Simulation summary

Calculations on gaseous MoF3Cl (name: chlorotrifluoromolybdenum) with G0W0@ωB97X-D3(BJ)//ωB97X-D3(BJ) (remark: not checked against measurements) yield an ionisation energy of occupied level 7, counted from the highest, degenerate levels grouped of 16.1 eV, an ionisation energy of occupied level 8, counted from the highest, degenerate levels grouped of 16.8 eV, an ionisation energy of occupied level 9, counted from the highest, degenerate levels grouped of 16.9 eV, an ionisation energy of occupied level 10, counted from the highest, degenerate levels grouped of 17.3 eV, an ionisation energy of occupied level 11, counted from the highest, degenerate levels grouped of 25.3 eV and an ionisation energy of occupied level 12, counted from the highest, degenerate levels grouped of 36.5 eV.
Calculations on the oxidation of the Ge–Si bond in SiGe (modeled by the cluster GeH(OH)2-SiH3) by H2O2 combined with HF in aqueous solution (3 additional explicit water molecules, 1 M preassociated etchant, stepwise oxidation) with PBE0-D3(BJ)/SMD//B3LYP-D4 (remark: this method missed its lab check) yield a G_rel of the reactant complex (RC) at 25 °C, with the infinitely separated reactants set to zero of 5.1 kJ mol⁻¹, a Gibbs energy of the first transition state relative to the separated reactants (Si-F forms, Ge-Si breaks and 4 H transfers, 25 °C) of 46.8 kJ/mol, a Gibbs energy of the first intermediate relative to the separated reactants (with the bond broken and nothing in its place, 25 °C) of 19.5 kJ/mol, a second-intermediate free energy ΔG measured from the separate reactants at 25 °C (bond ruptured, nothing bound in its place) of 15.6 kJ mol⁻¹, a ΔG(TS3, 2 H transfers) vs. separated reactants at 25 °C of 21.1 kJ mol⁻¹ and a G(Int3) − G(separated reactants), bond broken, nothing in its place, 25 °C of 18.1 kJ mol⁻¹.
Calculations on a Ga atom (neighbours O at 1.88, 1.91, 1.92 and 1.93 Å; H at 1.72 Å; nearest metal Ga at 2.83 Å; 1.72 Å from the defect) at interstitial H (charge -1; as H on metal; nearest metals Ga at 1.7 Å, In at 2.1 Å, Ga at 2.5 Å, Ga at 3.1 Å and Ga at 3.4 Å) in amorphous InGaO_x (In/Ga = 1/2) with r²SCAN (remark: not checked against measurements; a learned potential made the glass; usually not the lowest form at this charge; without the cell's charged background, about 0.2 eV higher per unit of positive charge; with the core hole its sign may differ) yield an initial-state Ga 1s core-level shift (CLS) from the mean Ga binding energy in the defect-free film of -0.06 eV and an initial-state contribution to the Ga 1s binding energy shift, referenced to the same atom with no defect present of -0.20 eV.
With PBEsol, we obtain for NiAl in Pm-3m (under a constant hydrostatic tension of 2 GPa, in shear on (110) along [001], other stresses relaxed, stress and strain counted from the hydrostatic state) (remark: past the first instability in r2SCAN) a τ_true(γ = 21%) of 16.1 GPa, a τ_true(γ = 24.5%) of 16.2 GPa and a τ_true(γ = 28%) of 15.9 GPa.
With r²SCAN+rVV10, we obtain for gallium(II) sulfide in P6_3/mmc (β-GaS prototype, stretched along [0001] with all other strains free to relax) a lateral strain ε_lat normal to the plane containing the load axis and [2-1-10] at 1% longitudinal tensile strain of -0.1 %, a lateral strain ε_lat normal to the plane containing the load axis and [2-1-10] at 1.75% longitudinal tensile strain of -0.1 %, a lateral strain ε_lat normal to the plane containing the load axis and [2-1-10] at 2.5% longitudinal tensile strain of -0.1 % and a lateral strain ε_lat normal to the plane containing the load axis and [2-1-10] at 3.8% longitudinal tensile strain of -0.2 %.
Calculations on C_Al–La_Al in alpha-alumina in R-3c (charge +2, C1 symmetry, local vibrational mode: the highest of 3) with PBEsol at r²SCAN's lattice (remark: its lab check passed, but had no case like this) yield a harmonic vibrational wavenumber of 1428 cm^-1.
With r²SCAN-D4//rev-vdW-DF2, we obtain for solid Lu(C9H15O2)3(bipy) (C9H15O2 has SMILES CC(C)C(=O)C=C([O-])C(C)C) (molecular crystal, SG P-1, 4 f.u./primitive cell, hypothetical packing modeled on the Er analog) (remark: the same calculation in rev-vdW-DF2 missed its lab check on differences between like compounds) an E_sub (no ZPE or thermal corrections) of 168.3 kJ mol⁻¹, an estimated sublimation enthalpy ΔH_sub at 298 K (static ΔE_sub − 2RT) of 163.3 kJ mol⁻¹ and a DFT-D4 dispersion term in the electronic sublimation energy of 123.7 kJ mol⁻¹.
Calculations on the band of the rock of CH3 bonded to C (the 3rd highest in wavenumber of 5 such; one mode per cell) at the reacting site after the step O-HfCl3* + tBuOH → O-HfCl2(OtBu)* + HCl (earlier: HfCl4 binds at O-H and loses Cl as HCl) on α-cristobalite SiO2(101) surface with 4.9 single silanol groups per nm² (1.6 nm² surface cell) with rev-vdW-DF2 (remark: not checked against measurements; the product may have lower forms) yield an infrared intensity I_⊥ (per cell, field perpendicular to the surface plane) of 1.2 km/mol.
With r²SCAN on HSE06 geometries, we obtain for Tc on Zr's site in monoclinic ZrO2 in P21/c (charge -1, spin 1, about C1 symmetry, nucleus: O with 3 Zr at 2.13 to 2.25 Å and 1 Tc at 2.22 Å, 2.22 Å from the atom with the most spin) (remark: in a test radical the isotropic part was over 25% off the all-electron value) an isotropic hyperfine parameter a for ¹⁷O of -7.19 MHz and a ¹⁷O anisotropic HFCC A_aniso (A∥ = A_iso + 2A_aniso) of -2.07 MHz.
With HSE06 on r²SCAN geometries, we obtain for interstitial Cl at the 90° Shockley partial in Si in Fd-3m (Burgers vector 1/6⟨112⟩, line along ⟨110⟩, glide plane (111), core structure: glide set, with the single-period reconstruction, one defect per 15.4 Å of line) (remark: not checked against measurements) a most stable charge state at the dislocation core with the Fermi level at mid-gap of 1 e, a stable q (bulk site, E_F − E_V = E_g/2) of 1 e, a Fermi level above the bulk VBM at which the defect at the core changes between charge states +1 and -1 of 0.82 eV and a charge transition level ε(+1/0) in the bulk, relative to the VBM of 1.10 eV.
Calculations on an MFM capacitor at V = 0 (film: Pca21 HfO2 (111), both electrodes: Ru (0001)) (6 cation planes thick, hcp Ru strained to fit the film, abrupt single-domain model, polarization counted from cubic fluorite, with 1/2 H added for each outermost cation at its top interface, polarized toward the top interface) with LDA on r²SCAN+rVV10 geometries (remark: the same calculation in HSE06 missed its lab check) yield an electron barrier height for polarization directed away from the interface of 1.74 eV, a φ_Bn at the interface where P points from the film into the electrode of 1.83 eV, a p-type Schottky barrier with polarisation pointing away from the interface of 2.56 eV and a depth of the valence-band maximum below the electrode Fermi level (P toward the interface) of 2.47 eV.
Calculations on an O atom (bonded to 1 In, 1 Ga and 1 Zn; 3.55 Å from the defect) at interstitial H (charge -1; as a hydroxyl; nearest metals Ga at 2.3 Å, Ga at 2.6 Å, Zn at 2.6 Å, Ga at 2.7 Å and In at 2.9 Å) in non-crystalline In–Ga–Zn oxide with [In]:[Ga]:[Zn] = 3:2:1 with HSE06 on r²SCAN geometries (remark: such values missed their lab check; a learned potential made the glass; it may ionize in a larger cell; metals trap two of the electrons, and in HSE06 such forms are almost never as stable as charge +1) yield a C_Q(¹⁷O) of 6.43 MHz.
Calculations on a Ca_Si center in 4H-silicon carbide (4H polytype, charge +1, spin 3/2, on the quasi-cubic site of Si, about Cs symmetry, nucleus: Si with 4 C at 1.86 to 1.89 Å, 1.86 Å from the atom with the most spin, mean of 6 alike) with PBEsol on HSE06 geometries (remark: a state with opposed spins is lower; the ground state is unsure) yield a spin density integrated over the atom's Voronoi cell of 0.008 electrons.
Calculations on an ordered monolayer of the phosphonic acid C11H26NO3P (R-PO(OH)2 → RPO3H* + ½ H2, R = 11-aminoundecyl) on bare W(110) substrate (packing density 4.72 molecules/nm², 1 per supercell) with r²SCAN+rVV10 on rev-vdW-DF2 geometries (remark: this kind of calculation missed its lab check; such changes were mostly too negative; its size may be too small, as electrons may leak into the layer) yield a change in work function after coating (Δφ) of -3.55 eV.
Calculations on Ti_Hf–Y_Hf in zircon-type hafnium silicate (charge 0, spin 1/2, about C1 symmetry, nucleus: Si with 4 O at 1.58 to 1.67 Å, 1.67 Å from the atom with the most spin) with DD-PBE0 on HSE06 geometries (remark: the isotropic part lacks core polarization) yield an A_iso(²⁹Si) of 18.8 MHz and an anisotropic HF interaction constant b for ²⁹Si (defined by A∥ = a + 2b) of -0.76 MHz.
With r²SCAN, we obtain for the 13 O atoms (those within 4 Å of the defect) at an O vacancy holding one H (charge +1; as H on metal; the missing O was bonded to 1 Ga and 2 Zn; nearest metals Zn at 2.0 Å, Ga at 2.1 Å, Zn at 2.3 Å, Ga at 2.9 Å and Ga at 3.2 Å) in amorphous GaZnO_x (Ga/Zn = 1/1) (remark: not checked against measurements; a learned potential made the glass; without the cell's charged background, about 0.2 eV higher per unit of positive charge) an initial-state ⟨E_B(defect) − E_B(no defect)⟩ for the O 1s level of the same atoms of 0.25 eV.
Calculations on N(CH3)2 on the Al/Rh-terminated (110) surface of RhAl at an initial Cl coverage of 4.0 atoms nm⁻² (supercell area of 1.01 nm²) with rev-vdW-DF2 (remark: this method missed its lab check on clean surfaces; the layer rearranges into a higher form than its reference, and a lower one may exist) yield a formation energy (gas-phase references: CH4, NH3, H2) of 1.49 eV and an adsorption energy difference from the bare surface (positive if weaker) of 0.14 eV.
Calculations on the etch step (*N)2SiCl2 + HF(g) → (*N)SiCl2F + *NH (HF breaking the Si-N back bond; once the site has reacted with 1 HCl; the site also has a dative bond to *NH2) on β-Si3N4(0001) with 6.0 Cl and 6.0 NH per nm² (1.50 nm² cell) with rev-vdW-DF2//r²SCAN+rVV10 (remark: r2SCAN+rVV10 missed its lab check on barriers; a barrierless path may exist; includes the relief of any strain from the step before) yield an E_act (adsorbed reactants → TS) of 0.32 eV, an energy of the transition state with respect to the infinitely separated reactants of 0.47 eV and an overall barrier height (largest energy of any state relative to any preceding state) of 0.47 eV.
Calculations on an antiparallel bilayer of MgBr2 on GaSe midway between AbbA BaC and AbbA CbA stacking (registry given bottom first, anions in caps, strained to a shared lattice constant a) with rev-vdW-DF2 (remark: not checked against measurements) yield a Δφ (electrostatic potential in vacuum, above minus below) of 105.5 mV.
With binary-encounter-Bethe (BEB) theory on G0W0 levels//ωB97X-D3(BJ), we obtain for gaseous MnH (name: manganese monohydride) (remark: not checked against measurements; a ground state's spin is unsure) an ionization rate constant K_iz for Maxwellian electrons at T_e = 2 eV of 7.2e-16 m³/s, an ionization rate constant K_iz for Maxwellian electrons at T_e = 3 eV of 3.4e-15 m³/s, an ionization rate constant K_iz for Maxwellian electrons at T_e = 5 eV of 1.4e-14 m³/s and an ionization rate constant K_iz for Maxwellian electrons at T_e = 10 eV of 5e-14 m³/s.
Calculations on the reaction Nb-O + HF → Nb-F + H-O of one molecule with one Nb-O bond in glassy Nb2O5 (lowest obtained in a survey of bonds of the same type) with r²SCAN on r²SCAN+rVV10 geometries (remark: the same calculation in r2SCAN+rVV10 missed its lab check on reaction energies; a learned potential made the glass; the search is unsure in glasses with a metal; the attacked bond doesn't fully break) yield a reaction energy ΔE referenced to the isolated molecule and the bare glass, negative if favorable of -1.50 eV.
With r²SCAN, we obtain for a Ga atom (bonded to 4 O; 3.84 Å from the defect) at an O vacancy (charge +2; the missing O was bonded to 1 In and 2 Ga; nearest metals Ga at 2.1 Å, Ga at 2.4 Å, In at 2.5 Å, Ga at 3.6 Å and Ga at 3.6 Å) in amorphous InGaO_x (In/Ga = 1/5) (remark: not checked against measurements; a learned potential made the glass; includes a lasting rearrangement of the glass; without the cell's charged background, about 0.2 eV higher per unit of positive charge; with the core hole its sign may differ) an initial-state Ga 1s core-level shift (CLS) from the mean Ga binding energy in the defect-free film of 0.09 eV and an initial-state contribution to the Ga 1s binding energy shift, referenced to the same atom with no defect present of -0.01 eV.
Calculations on Al(acac)Cl2 adsorbed on Al/Cu-terminated η2-CuAl(001) (axes b < c < a) (acac: acetylacetonate) with r²SCAN+rVV10//rev-vdW-DF2 (remark: the same calculation in rev-vdW-DF2 missed its lab check) yield a ΔE_ads (negative for stable adsorption) of -2.48 eV and an energy of formation from Al(s), CH4(g), H2O(g), HCl(g) and H2(g) of -0.91 eV.
With r²SCAN, we obtain for a Ga_As center in zinc-blende gallium arsenide (spin magnetic moments of 3 and 2 μB in charge states +1 and 0, respectively) (remark: the spin is unsure; one charge would lose its carrier to a band; from an extrapolated curve; such barriers missed their lab check, and real ones can be far lower) a classical thermal barrier for electron capture from the 1D configuration-coordinate model, starting charge state +1 of 0.55 eV, a Marcus barrier for electron capture in charge state +1 of 0.86 eV and an activation barrier for capture of a hole at charge 0, Marcus model of 0.10 eV.
With PBEsol ΔSCF on r²SCAN+rVV10 geometries, we obtain for a surface Si atom (bonded to 4 Ni and Si, and to B of the adsorbate; 0.1 Å below the adsorbate-free surface's top heavy atom) beside intact adsorbed BH3 on clean NiSi(010) (Pnma setting, b the shortest axis) (adsorbed at an areal density of 0.89/nm²) (remark: its lab check passed, but had no case like this; the thin slab distorts; the surface is metastable, as it has a lower form) a Si 2p3/2 core-level binding energy relative to E_F (calibrated against one experimental peak) of 100.11 eV and a XPS chemical shift of Si 2p3/2 from the substrate component of 0.34 eV.
Calculations on Sc_Al–V_Al in wurtzite aluminum nitride in P6_3mc (charge 0, spin 3/2, about Cs symmetry, nucleus: Al with 4 N at 1.87 to 1.89 Å, 1.87 Å from the atom with the most spin, mean of 2 alike, the higher in isotropic coupling's size of 2 such) with r²SCAN on HSE06 geometries (remark: the isotropic part lacks core polarization) yield a ²⁷Al isotropic hyperfine coupling constant of -9.18 MHz and an axial part b of the aluminum-27 hyperfine interaction (A∥ = A_iso + 2b) of 0.28 MHz.
With rev-vdW-DF2, we obtain for C2H5 adsorbate on Ru(0001) predosed with 2.9 tmm per square nanometre (1.02 nm² cell, tmm: trimethylenemethane) a Bader net charge Q_ads of -0.29 e, a work function change upon adsorption, ΔΦ of -0.10 eV and a highest-frequency harmonic mode of the adsorbate of 3004 cm^-1.
Calculations on P42/nmc tetragonal Hf0.5Zr0.5O2:C (3.12% of anion sites) with charge-compensating V_O (3.12% of O sites) (no applied stress, one SQS realization with cell contents Hf16Zr16C2O60) with PBEsol (remark: not checked against measurements) yield an orientationally averaged ε_∞ of 5.68.
Calculations on gaseous HfF3 (name: hafnium trifluoride) with binary-encounter-Bethe (BEB) theory on G0W0 levels//ωB97X-D3(BJ) (remark: not checked against measurements) yield an ionization rate constant K_iz for Maxwellian electrons at T_e = 2 eV of 2.5e-16 m³/s, an ionization rate constant K_iz for Maxwellian electrons at T_e = 3 eV of 1.5e-15 m³/s, an ionization rate constant K_iz for Maxwellian electrons at T_e = 5 eV of 8.5e-15 m³/s and an ionization rate constant K_iz for Maxwellian electrons at T_e = 10 eV of 4.4e-14 m³/s.
Calculations on an O atom (bonded to 2 Ga and 1 Zn; 2.85 Å from the defect) at interstitial H (charge -1; as H on metal; nearest metals Ga at 1.6 Å, Zn at 2.3 Å, Zn at 2.4 Å, Ga at 2.7 Å and Zn at 3.1 Å) in non-crystalline In–Ga–Zn oxide with [In]:[Ga]:[Zn] = 1:3:2 with r²SCAN (remark: not checked against measurements; a learned potential made the glass; usually not the lowest form at this charge; without the cell's charged background, about 0.2 eV higher per unit of positive charge; with the core hole its sign may differ) yield an initial-state O 1s core-level shift (CLS) from the mean O binding energy in the defect-free film of -0.31 eV and an initial-state contribution to the O 1s binding energy shift, referenced to the same atom with no defect present of -0.33 eV.
Calculations on an O atom (bonded to 2 In and 2 Zn; 3.68 Å from the defect) at an O vacancy holding one H (charge -1; as H on metal; the missing O was bonded to 1 In and 3 Zn; nearest metals Zn at 1.9 Å, Zn at 2.0 Å, Zn at 2.1 Å, In at 2.6 Å and Zn at 3.1 Å) in amorphous InZnO_x (In/Zn = 1/5) with LAK on r²SCAN geometries (remark: such values missed their lab check; a learned potential made the glass; metals trap two of the electrons, and in HSE06 such forms are almost never as stable as charge +1) yield a C_Q(¹⁷O) of -1.87 MHz.
Calculations on the reaction Si3H8* → SiH3SiH2SiH2* + H* on Si-terminated MnP-type RhSi(011) (axes b < a < c) precovered with 12.6 Si per nm² (1.58 nm² cell) with rev-vdW-DF2 (remark: not checked against measurements; the search may have missed a lower arrangement of the layer) yield a ΔE_rxn (species adsorbed separately) of -0.75 eV.